Simulation summary

| Compound | Symmetry | Case | Functional | Result |
|---|---|---|---|---|
| Y$_{6}$Bi$_{5}$Te$_{7}$ | #21 | - | r²SCAN+rVV10 | volume 29.4 Å³/atom |
| WSi$_{2}$N$_{4}$ | #187 | - | DD-RSH-CAM with spin-orbit coupling | theoretical excess of the least direct gap over the band gap by DD-RSH-CAM 0.03 eV |
| Pt$_{2}$GeTe | #26 | (010) facet | r²SCAN+rVV10 | surface energy 0.48 J/m2 |
| ScTa$_{2}$S$_{6}$ | #162 | - | r²SCAN+rVV10 | density 5.38 g/cm³; energy above competing phases 113 meV/atom; cohesive energy 5.69 eV/atom; states at Fermi level 0.51 per eV per atom |
| TlYO$_{3}$ | #73 | - | r²SCAN | net magnetic moment 0.00 μB/atom |
| Ni$_{11}$GaGe$_{6}$O$_{24}$ | #164 | - | r²SCAN | volume 10.0 Å³/atom |
| YIn2 | I41/amd | - | r²SCAN | bulk modulus 59 GPa |
| orthorhombic perovskite BaHfS$_{3}$ | - | - | r²SCAN+rVV10 | net magnetic moment 0.00 μB/atom |